Task: estimate the r²SCAN+rVV10 result for polar orthorhombic (Pca21) Hf0.5Zr0.5O2 with Y on 3.12% of the cation sites, Gd on 3.12% of the cation sites and compensating vacancies on 1.56% of the O sites (stress-free, one quasi-random Hf15Zr15YGdO63 cell, uniform polarization reversal with oxygen crossing the cation planes, through Pbcm) (remark: this method missed its lab check; real films switch at far lower fields).
Answer: intrinsic switching field from the maximum slope of the energy path, forward 16.9 MV/cm and intrinsic coercive field from max. dE/dP along the path, backward switching 15.9 MV/cm

Task: estimate the a collision-limit estimate on PBE0-D3(BJ) result for the gas-phase reaction SeMe(OEt) → SeMe + OEt (remark: not checked against measurements).
Answer: log10 of the upper-bound first-order rate constant (s⁻¹) in the high-pressure limit at 200 °C -4.1, log10 of the upper-bound first-order rate constant (s⁻¹) in the high-pressure limit at 300 °C -0.1 and log10 of the upper-bound first-order rate constant (s⁻¹) in the high-pressure limit at 400 °C 2.7